Simulation summary

Compound; Symmetry; Method; Result
TaO2F; Pmma; HSE06 hybrid DFT; volume 14.9 Å³ per atom
LaAcO2Te; Cmcm; r2SCAN meta-GGA; calculated least direct gap 2.72 eV
BeW2O7; C2; r2SCAN meta-GGA; energy of formation -2.36 eV per atom
NaZnScTe3; Cmcm; r2SCAN+rVV10; volume 28.0 Å³ per atom